crystal, space group, theory, remark, result, experiment
tetragonal Ti8MnCu7, "P4mm, No. 99", r2SCAN meta-GGA, -, largest local moment 3.73 μB; μ_0M 0.00 T; unsigned degree of spin polarisation at E_F 0.00 %; FM stabilisation energy against the most favourable competing order -9 meV per magnetic atom, -
orthorhombic Mo3CrC3, "Pmn21, No. 31", r2SCAN meta-GGA, -, largest local moment 1.83 μB; μ_0M 0.00 T; unsigned degree of spin polarisation at E_F 0.00 %, -
rhombohedral YTaVFe3, "R3m, No. 160", DFT (PBEsol), -, largest local moment 1.16 μB; μ_0M 0.00 T; unsigned degree of spin polarisation at E_F 0.00 %; FM stabilisation energy against the most favourable competing order -13 meV per magnetic atom, -
δ-AgV2O5, -, r²SCAN+U, the magnetic order is undecided, largest local moment 0.62 μB, -
monoclinic MnV11N6, "Cm, No. 8", r2SCAN meta-GGA, the magnetic order is undecided, largest local moment 2.66 μB; μ_0M 0.14 T; unsigned degree of spin polarisation at E_F 11 %; FM stabilisation energy against the most favourable competing order -1 meV per magnetic atom, -
monoclinic Ti3O5, "P21/c, No. 14", r²SCAN+U, -, largest local moment 0.65 μB; μ_0M 0.13 T; FM stabilisation energy against the most favourable competing order -30 meV per magnetic atom, -
inverse trirutile Cr2WO6, "P42/mnm, No. 136", r²SCAN+U, -, largest local moment 2.40 μB; μ_0M 0.00 T; FM stabilisation energy against the most favourable competing order -10 meV per magnetic atom, "ordered moment 2.14 μB (for Cr, 4.2 K)"
trigonal CsBiMnCl6, "P312, No. 149", r²SCAN+U+rVV10, the magnetic order is undecided, largest local moment 4.51 μB; μ_0M 0.19 T; FM stabilisation energy against the most favourable competing order 0.0 meV per magnetic atom, -